Calculated properties

When cinnabar-type HgO (+2.4% strain along [0001], no Poisson relaxation) is calculated with r²SCAN+D4, the strain energy per atom is 2.106 meV per atom and the σ$_{uniaxial}$ (tensile > 0) is 1.699 GPa.

We ran r²SCAN on V$_{5}$Ti [P2/m, #10] and found that its electronic DOS in a window of about ±0.4 eV centered on the Fermi energy is 1.580 states/eV per atom.

When WTaSi$_{2}$C$_{4}$ [P3m1, #156] is calculated with GGA-PBEsol, the C$_{33}$ is 456.9 GPa, the C$_{44}$ is 52.69 GPa, the VRH Poisson's ratio is 0.325, the v$_{L}$ (polycrystal) is 6.457 km s⁻¹, the polycrystalline shear wave velocity is 3.291 km s⁻¹ and the Debye temperature from elastic constants is 482.2 K.

We ran GGA-PBEsol on Ti$_{2}$HfZr$_{3}$Ge$_{2}$Si [Amm2, #38] and found that its mean atomic volume is 18.1 Å^3/atom.

We ran r²SCAN on W2AgRh [Pmm2] and found that its intrinsic resistivity at 300 K is 27.5 μΩ cm.

When HgLi$_{2}$SiSe$_{3}$Te [Cm, #8] is calculated with PET-OMat-S (machine-learned potential), the isotropic shear modulus μ (Hill approximation) is 14.17 GPa, the Hill Young's modulus E$_{H}$ is 36.86 GPa, the max. Γ phonon freq. (computed cell) is 406.8 1/cm, the VRH Poisson's ratio is 0.301, the v$_{L}$ (polycrystal) is 3.217 km s⁻¹ and the polycrystalline shear wave velocity is 1.717 km s⁻¹.

We ran r²SCAN+rVV10 on IrTeCl [P3m1] and found that its conduction-band effective mass is 0.89 mₑ.

When TaSc$_{2}$LiO$_{6}$ [R3, #146] (+2.25% equibiaxial strain in (0001)) is calculated with MACE-MPA-0 (machine-learned potential) (remark: without LO-TO splitting), the highest Γ-point phonon frequency is 711 1/cm.